Computed values

We ran DFT (r2SCAN) on orthorhombic KAuO2 (Cmcm, no. 63) and found that its mean K Bader volume is 20.0 Å3, its mean Au Bader volume is 22.2 Å3 and its mean O Bader volume is 16.1 Å3.